First-principles data

At the ωB97M-V/SMD//B3LYP-D4 level, HCl-mediated Sc–N bond scission in the ScN model cluster Sc(OH)2(H2O)-NHSc(OH)2(H2O) in water (with 3 extra waters treated explicitly, 1 mol L⁻¹ preassembled etchant, metal first coordinates the incoming group) (remark: this method missed its lab check; the metal has fewer neighbors than in many solids, so may react far more easily than its film; the metal may hold too few waters; ωB97M-V's barriers on metals are below measured ones; forms with a further bridge, which can be much lower, were left out) shows a gas-phase electronic term ΔE‡_gas of the Gibbs energy of activation at 25 °C of 64.0 kJ/mol, a continuum solvation contribution to the Gibbs energy of activation at 25 °C of -2.3 kJ/mol, a ΔZPE‡ at 25 °C of -1.8 kJ/mol, a ΔH‡_thermal (25 °C, excl. ZPE) of -5.9 kJ/mol and an entropy term (-TΔS) of the free energy barrier at 25 °C of 12.0 kJ/mol.
According to ωB97M-V/SMD//B3LYP-D4, the aqueous cleavage of the Si-Si bond of SiH(OH)-SiH2 in the ring SiH(OH)(SiH2)4 (a cluster model of amorphous silicon) by HF (associative attack at 1 molar etchant, with 3 more water molecules included explicitly) (remark: this method missed its lab check) has a gas-phase electronic term ΔE‡_gas of the Gibbs energy of activation at 25 °C of 58.3 kJ/mol, a continuum solvation contribution to the Gibbs energy of activation at 25 °C of -46.5 kJ/mol, a ΔZPE‡ at 25 °C of 5.2 kJ/mol, a ΔH‡_thermal (25 °C, excl. ZPE) of 1.1 kJ/mol and an entropy term (-TΔS) of the free energy barrier at 25 °C of 48.0 kJ/mol.